{"compound": "amorphous oxide with a metal composition of In:Ga:Zn = 3:2:1", "system": "In atom (with a share of the trapped electrons; neighbours O at 2.16, 2.16, 2.20 and 2.29 Å; nearest metal Ga at 2.91 Å; 1.46 Å from the defect) at an O vacancy (charge 0; the missing O was bonded to 2 In and 1 Ga; nearest metals In at 1.5 Å, In at 1.8 Å, Ga at 2.2 Å, In at 3.6 Å and Ga at 3.7 Å)", "method": "DFT-r2SCAN", "remark": "a learned potential made the glass; the structure isn't a minimum in HSE06", "s-electron gain inside the atomic sphere vs. the same atom with no defect": 0.10}